With DFT-r2SCAN, we obtain for Hf (P63/mmc) a linear strain along a (%) per 1% increase in volume of 0.32 and a % change in c per 1% change in cell volume of 0.37. With DFT-r2SCAN, we obtain for Ca2HfZrO6 (P21/c) a linear strain along a (%) per 1% increase in volume of 0.36, a relative change in lattice constant b (%) for a volume expansion of 1% of 0.28 and a % change in c per 1% change in cell volume of 0.36. Calculations on hexagonal Laves phase MoBe2 with DFT-r2SCAN yield a linear strain along a (%) per 1% increase in volume of 0.33 and a % change in c per 1% change in cell volume of 0.33. Calculations on Sr6CdHf(BO3)6 (R-3) with DFT-r2SCAN yield a linear strain along a (%) per 1% increase in volume of 0.41 and a % change in c per 1% change in cell volume of 0.18. Calculations on Ba3Sc2WO9 (P-3m1) with DFT-r2SCAN yield a linear strain along a (%) per 1% increase in volume of 0.33 and a % change in c per 1% change in cell volume of 0.33. With r²SCAN+rVV10, we obtain for BN (Fmm2) a linear strain along a (%) per 1% increase in volume of 0.03, a relative change in lattice constant b (%) for a volume expansion of 1% of 0.94 and a % change in c per 1% change in cell volume of 0.04. Calculations on baddeleyite (ZrO2) with DFT-r2SCAN yield a linear strain along a (%) per 1% increase in volume of 0.42, a relative change in lattice constant b (%) for a volume expansion of 1% of 0.04 and a % change in c per 1% change in cell volume of 0.58. Calculations on Li7TaO6 (R3) with DFT-r2SCAN yield a linear strain along a (%) per 1% increase in volume of 0.36 and a % change in c per 1% change in cell volume of 0.28.